Calculated properties

| crystal | space group | case | method | result | lab value |
|---|---|---|---|---|---|
| Cd1 Se3 Zn2 | P3m1 | - | r2SCAN meta-GGA | lattice parameter along the a axis 4.097 Å; c lattice constant 20.38 Å | - |
| Zr2O2TeS | P21 | N substituting for S, 1 in 4 | DFT (PBE) | lattice parameter along the a axis 6.147 Å; lattice constant b 5.903 Å; c lattice constant 5.871 Å; average nearest-neighbor distance at the doped site 1.991 Å; relative change in volume per atom 2.110 % | - |
| Pb3 S2 Se1 | C2/m | - | DFT (PBE) | lattice parameter along the a axis 14.23 Å; lattice constant b 4.291 Å; c lattice constant 12.18 Å; theoretical density 7.550 g/cc; average nearest-neighbor distance ⟨d_NN⟩ 3.012 Å; β (conventional cell) 115.3 degrees | - |
| L12 CdPt₃ | - | - | DFT (PBEsol) | lattice parameter along the a axis 3.981 Å | a = 3.977 Å (α', ordered Cu3Au type) |
| Li2VO2 | C2/m | - | DFT (PBEsol) | lattice parameter along the a axis 5.151 Å; lattice constant b 3.120 Å; c lattice constant 5.258 Å | - |
| SnSi3 | P-4m2 | - | DFT (PBEsol) | lattice parameter along the a axis 4.027 Å; c lattice constant 5.732 Å | - |
| Bi5 Sb3 | R3m | Sn_Bi defect (next to 3 Sb), 20% Sn-doped | r2SCAN meta-GGA | lattice parameter along the a axis 8.830 Å; c lattice constant 12.19 Å; mean dopant–neighbour distance over the 3 closest atoms 2.975 Å; relative change in volume per atom -1.916 % | - |
| Ag3Al4 | C2/m | - | DFT (PBEsol) | lattice parameter along the a axis 12.33 Å; lattice constant b 2.966 Å; c lattice constant 6.682 Å; theoretical density 6.317 g/cc; average nearest-neighbor distance ⟨d_NN⟩ 2.729 Å; β (conventional cell) 111.8 degrees | - |
| C7 Nb6 Ta1 | R-3m | Bi_Nb defect (site 1 of 3), 5.56% Bi-doped | DFT (PBE) | lattice parameter along the a axis 3.192 Å; c lattice constant 54.79 Å; mean dopant–neighbour distance over the 6 closest atoms 2.373 Å; relative change in volume per atom 2.149 % | - |
| orthorhombic BaTiO₃ | - | Ni_Ti defect, doped with 25% nickel and biaxially strained by +1% in the (001) plane | DFT-LDA | lattice parameter along the a axis 3.974 Å; lattice constant b 5.661 Å; c lattice constant 5.506 Å; mean dopant–neighbour distance over the 6 closest atoms 1.948 Å; relative change in volume per atom -1.680 % | - |
| delafossite LaCuO₂ | R-3m | - | DFT (PBE) | lattice parameter along the a axis 3.866 Å; c lattice constant 17.03 Å | a = 3.833, c = 17.092 Å (delafossite) |
| As7 Ga2 In6 P1 | Pm | - | r2SCAN meta-GGA | lattice parameter along the a axis 5.954 Å; lattice constant b 4.222 Å; c lattice constant 16.95 Å | - |